Calculated properties

B2NP (Pmn21) by DFT (PBEsol) → bulk modulus 228 GPa